Calculated properties

r2SCAN + harmonic transition-state theory gives Cl interstitial migration in Mo2C (#60) (∥ [001] (fastest axis), P_HCl = P_H2 = 1 bar, dilute behavior assumed, formation of compound phases excluded) (remark: not checked against measurements; the lowest interstitial has a host atom off its site, which may take a high barrier to reach; in the undisturbed crystal it would dissolve less, bind to vacancies more strongly and perhaps move faster; the small cell strains the saddle, raising its energy; one saddle of the network is mostly a move of host atoms, with an assumed prefactor; reaching this path from the most stable site may cost more) a log10 P (permeability in atoms/m/s, T = 100 °C) of -71.2, a log10 P (permeability in atoms/m/s, T = 400 °C) of -32.1 and a log10 P (permeability in atoms/m/s, T = 800 °C) of -14.0.
RPBE + harmonic transition-state theory on rescaled r2SCAN geometries and vibrations gives F interstitial migration in TiTaN2 (#141) (fastest diffusion direction, nearly isotropic, p(HF) = p(H2) = 1 bar, assuming a dilute solution and no compound formation) (remark: not checked against measurements; the real crystal is probably full of vacancies, unlike this ideal one) a log10 P (permeability in atoms/m/s, T = 100 °C) of -55.3, a log10 P (permeability in atoms/m/s, T = 400 °C) of -22.7 and a log10 P (permeability in atoms/m/s, T = 800 °C) of -7.5.
r2SCAN + harmonic transition-state theory predicts that I interstitial migration in IrO2 (#136) (parallel to [001] (fastest direction), I2 pressure of 1 bar, dilute-solution approximation, ignoring compound precipitation) (remark: not checked against measurements; the small cell strains the interstitial, raising its energy; in at least one functional the barrier is too small to resolve; reaching this path from the most stable site may cost more) has a log10 P (permeability in atoms/m/s, T = 100 °C) of -104.0, a log10 P (permeability in atoms/m/s, T = 400 °C) of -50.2 and a log10 P (permeability in atoms/m/s, T = 800 °C) of -25.2.
r2SCAN+rVV10 + harmonic transition-state theory on rescaled r2SCAN geometries and vibrations gives Cl migration by the interstitial mechanism in MoP (P-6m2) (on the way Cl takes a site of P and pushes that atom out, in the fastest direction, along [001], under 1 bar each of HCl and H2, as if the solution stayed dilute and no compound formed) (remark: not checked against measurements; the small cell strains the saddle, raising its energy; one saddle of the network is mostly a move of host atoms, with an assumed prefactor; reaching this path from the most stable site may cost more) a log10 P (permeability in atoms/m/s, T = 100 °C) of -117.7, a log10 P (permeability in atoms/m/s, T = 400 °C) of -57.4 and a log10 P (permeability in atoms/m/s, T = 800 °C) of -29.3.